DFT results

formula, space group, case, method, remark, result
"AlN(10-10), outermost Al atoms each bonded to one OH, outermost N atoms each bonded to one H", -, "reaction O-H* + SiH3(NiPr2) → O-SiH3* + HNiPr2 (first ligand exchange), 0.93 nm² cell", r2SCAN+rVV10, the saddle may be that of another motion, zero-point correction to the activation barrier (from the adsorbed state) 0.03 eV; zero-point correction to the transition-state energy (relative to the separated reactants) 0.05 eV
4H-SiC, P63mc, "S on C's site next to interstitial O, in its lowest form at each charge", DD-r2SCAN, not checked against measurements, "relaxation volume (charge 0) 17.9 Å³; slope of the formation energy with tensile biaxial strain in the (001) plane (charge 0) -488 meV/%; slope of the formation energy with tensile strain under uniaxial stress along [100] (charge 0, minimum over orientations) -209 meV/%; slope of the formation energy with tensile strain under uniaxial stress along [100] (charge 0, maximum over orientations) -166 meV/%"
hexagonal HfOsGe, "P-62m, #189", -, RPBE, the lattice has imaginary phonons at 295 K in one or more functionals, lattice constant a 6.7621 Å; lattice constant c 3.8359 Å
NiAl, Pm-3m, "Re migration by the vacancy mechanism, on Al's site, paired with a vacancy of Al", DFT-r2SCAN, not checked against measurements; in the lowest pair an atom of Ni has filled the Al vacancy and left its own site empty, solute-vacancy binding energy (positive if they attract) 0.30 eV
hexagonal La2O3, "P-3m1, #164", "(Al_{La}–Al_{La}) defect complex, charge +1, spin 1/2, about C1 symmetry, nucleus: La with 7 O at 2.31 to 2.75 Å, 2.75 Å from the atom with the most spin", DD-PBE0 on HSE06 geometries, -, net spin on the atom (in its Voronoi cell) 0.009 electrons
zinc blende InP, -, "Hf_{i}, in the lowest form on its migration path", DFT-PBEsol, the same calculation in r2SCAN missed its lab check, "relaxation volume (charge +2, Fermi level at the valence band top) 28.3 Å³; relaxation volume (charge +2, Fermi level at the conduction band bottom) 54.0 Å³"
clean anatase-TiO2(101) slab, -, "surface Ti atom (bonded to 5 O, and to Cl of the adsorbate; 0.8 Å below the adsorbate-free surface's top heavy atom) beside intact adsorbed HCl, coverage 0.86 per nm²", PBEsol ΔSCF on r2SCAN+rVV10 geometries, "its lab check passed, but had no case like this; its calibration, in a metal, may not carry over; less sure for a transition metal in a compound", "core-level Ti 2p3/2 binding energy (from the vacuum level of the adsorbate-free surface, calibrated to one measured line) 462.95 eV"
cubic Y2O3, Ia-3, "Hf on Y's site next to interstitial H, charge +1, spin 1/2, on the Y site with 6 O at a mean 2.28 Å, about C1 symmetry, nucleus: H with 6 O at 2.38 to 2.59 Å and 4 Y at 2.41 to 2.49 Å, part of the defect and with the most spin", DFT-HSE06, this charge is never the stable one, principal ¹H hyperfine value (smallest in size) 1122 MHz; principal ¹H hyperfine value (middle in size) 1124 MHz; principal ¹H hyperfine value (largest in size) 1126 MHz